Calculated properties

According to GGA-PBE, TaNbN2 in Imm2 has a hole mass (harmonic mean over directions) of 0.159 m_e.